WTiS2Se2 (space group P-6m2), -1.2% biaxial strain in the (0001) plane | r2SCAN+D3(BJ) | total energy per atom referenced to zero strain: 4.345 meV/atom | average in-plane normal stress (+ tensile, − compressive): -2.841 GPa
rhombohedral MgHg₃S₄ (space group R3m, rhombohedral), +1.5% equibiaxial strain in (112̄0) | LDA | total energy per atom referenced to zero strain: 2.564 meV/atom | average in-plane normal stress (+ tensile, − compressive): 1.130 GPa
4H-SiC, [11̄00], [112̄0] shear strain component = +3% | EDIP (force field) | total energy per atom referenced to zero strain: 4.459 meV/atom | tangential stress: 4.552 GPa
delafossite AgAlO₂ (space group R3̄m, rhombohedral), -2.4% uniaxial deformation along [11̄00] | SOGGA11 | total energy per atom referenced to zero strain: 5.994 meV/atom | stress along the uniaxial loading direction (positive for tension): -6.633 GPa
rhombohedral LiSc₂BiO₆ (space group R3, rhombohedral), under biaxial strain of -2.25% in the (0001) plane, other dimensions fixed | HSE06 (remark: doubtful: two programs disagree under PBEsol) | total energy per atom referenced to zero strain: 13.77 meV/atom
Sr2Rh2GeSi (space group P4mm), -3% biaxial strain in the (001) plane, other dimensions held | PET-OMat-S (machine-learned potential) | total energy per atom referenced to zero strain: 22.15 meV/atom | average in-plane normal stress (+ tensile, − compressive): -4.952 GPa
TeI4 (space group I41/amd), -1.2% biaxial strain in the (001) plane | r2SCAN+D3(BJ) | total energy per atom referenced to zero strain: 0.903 meV/atom | average in-plane normal stress (+ tensile, − compressive): -0.281 GPa
cubic antiperovskite Ca₃SnO, -1.5% equibiaxial strain in (110) | PBEsol | total energy per atom referenced to zero strain: 4.843 meV/atom | average in-plane normal stress (+ tensile, − compressive): -2.288 GPa
tetragonal HfOSe (space group P4/nmm, tetragonal), -1.5% equibiaxial strain in (110) | PBEsol | total energy per atom referenced to zero strain: 6.971 meV/atom | average in-plane normal stress (+ tensile, − compressive): -5.235 GPa
tetragonal MgZrZn (space group P4/nmm, tetragonal), [100], [001] shear strain component = +3% | PET-MAD-S 1.6 (machine-learned potential) | total energy per atom referenced to zero strain: 3.135 meV/atom | tangential stress: 1.700 GPa
monoclinic PdPt₄ (space group C2/m, monoclinic), +1% uniaxial deformation along [010] | EAM (force field) | total energy per atom referenced to zero strain: 0.857 meV/atom | stress along the uniaxial loading direction (positive for tension): 1.802 GPa
rhombohedral In₃Ga₂AsSb₄ (space group R3m, rhombohedral), -0.5% equibiaxial strain in (0001) | PET-OMAD-S (machine-learned potential) | total energy per atom referenced to zero strain: 0.420 meV/atom | average in-plane normal stress (+ tensile, − compressive): -0.442 GPa
BaSrBi4O12 (space group C2/m), -1.6% biaxial strain in the (001) plane | PBEsol | total energy per atom referenced to zero strain: 2.862 meV/atom | average in-plane normal stress (+ tensile, − compressive): -1.553 GPa
rhombohedral In₂Ga₄AlSb₇ (space group R3m, rhombohedral), +1.5% equibiaxial strain in (112̄0) | r2SCAN | total energy per atom referenced to zero strain: 4.386 meV/atom | average in-plane normal stress (+ tensile, − compressive): 1.534 GPa
monoclinic InGa₅P₂As₄ (space group Pm, monoclinic), under biaxial strain of +2.4% in the (001) plane, other dimensions fixed | GFN1-xTB (tight binding) | total energy per atom referenced to zero strain: 11.85 meV/atom | average in-plane normal stress (+ tensile, − compressive): 3.171 GPa
φ-AgIn₂, -1.5% uniaxial deformation along [001] | PET-MAD-S 1.6 (machine-learned potential) | total energy per atom referenced to zero strain: 0.922 meV/atom | stress along the uniaxial loading direction (positive for tension): -0.902 GPa
rhombohedral Ni₃ZnO₇ (space group R3̄, rhombohedral), +2% equibiaxial strain in (0001) | PET-MAD-S 1.6 (machine-learned potential) | total energy per atom referenced to zero strain: 8.743 meV/atom | average in-plane normal stress (+ tensile, − compressive): 6.883 GPa
triclinic ZrS₂I₂ (space group P1̄, triclinic), +0.5% equibiaxial strain in (001) | SevenNet-0+D3(BJ) (machine-learned potential) | total energy per atom referenced to zero strain: 0.211 meV/atom | average in-plane normal stress (+ tensile, − compressive): 0.240 GPa
CdZn2O3 (space group P3m1), +2.25% biaxial strain in the (10-10) plane | r2SCAN | total energy per atom referenced to zero strain: 6.875 meV/atom | average in-plane normal stress (+ tensile, − compressive): 3.831 GPa
Pt3SSe3Te2 (space group Cm), -1% biaxial strain in the (001) plane | PET-OMat-S (machine-learned potential) (remark: doubtful: it relaxed to a cell whose proportions differ from the given one's by over 8%) | total energy per atom referenced to zero strain: 1.962 meV/atom | average in-plane normal stress (+ tensile, − compressive): -1.328 GPa
stannite Cu₂ZnSiTe₄ (space group I4̄2m, tetragonal), +3% equibiaxial strain in (110) | PET-OMat-S (machine-learned potential) | total energy per atom referenced to zero strain: 14.64 meV/atom | average in-plane normal stress (+ tensile, − compressive): 2.730 GPa
hexagonal HfN (space group P6̄2m, hexagonal), -3% equibiaxial strain in (0001) | SOGGA | total energy per atom referenced to zero strain: 36.30 meV/atom | average in-plane normal stress (+ tensile, − compressive): -15.77 GPa
monoclinic SrLaAgSe₃ (space group C2/m, monoclinic), +0.75% equibiaxial strain in (010) | r2SCAN | total energy per atom referenced to zero strain: 0.773 meV/atom | average in-plane normal stress (+ tensile, − compressive): 0.625 GPa
tetragonal Cu₂GaAlS₄ (space group I4̄, tetragonal), -1.5% uniaxial deformation along [110] | SevenNet-0+D3(BJ) (machine-learned potential) | total energy per atom referenced to zero strain: 1.034 meV/atom | stress along the uniaxial loading direction (positive for tension): -1.220 GPa
cubic Ba₂PbTiO₆ (space group Fm3̄m, cubic), +3% equibiaxial strain in (001) | PBEsol | total energy per atom referenced to zero strain: 20.58 meV/atom | average in-plane normal stress (+ tensile, − compressive): 7.686 GPa
trigonal ZnO (space group P3m1, trigonal), -1.2% uniaxial deformation along [112̄0] | rigid-ion Morse (force field) | total energy per atom referenced to zero strain: 0.572 meV/atom | stress along the uniaxial loading direction (positive for tension): -1.318 GPa
CaCoNiGe2 (space group I-4m2), -3% biaxial strain in the (001) plane, other dimensions held | r2SCAN (remark: doubtful) | total energy per atom referenced to zero strain: 21.85 meV/atom | average in-plane normal stress (+ tensile, − compressive): -7.596 GPa
C6H5I2N (space group P212121), +2% biaxial strain in the (010) plane | CHGNet 0.3.0+D3(BJ) (machine-learned potential) (remark: doubtful: it relaxed to a cell whose proportions differ from the given one's by over 8%) | total energy per atom referenced to zero strain: 0.292 meV/atom | average in-plane normal stress (+ tensile, − compressive): 0.167 GPa
CrB-type NbB (space group Cmcm), +2% biaxial strain in the (010) plane | PET-MAD-S 1.6 (machine-learned potential) | total energy per atom referenced to zero strain: 15.67 meV/atom | average in-plane normal stress (+ tensile, − compressive): 10.82 GPa
monoclinic In₃GaTeS₃ (space group Pm, monoclinic), -0.5% equibiaxial strain in (001) | r2SCAN | total energy per atom referenced to zero strain: 0.262 meV/atom | average in-plane normal stress (+ tensile, − compressive): -0.243 GPa
HgI (space group I4/mmm), -1% biaxial strain in the (001) plane | rev-vdW-DF2 | total energy per atom referenced to zero strain: 0.671 meV/atom | average in-plane normal stress (+ tensile, − compressive): -0.290 GPa
9R perovskite BaSiO₃, +0.75% equibiaxial strain in (0001) | CHGNet 0.3.0 (machine-learned potential) | total energy per atom referenced to zero strain: 1.182 meV/atom | average in-plane normal stress (+ tensile, − compressive): 1.976 GPa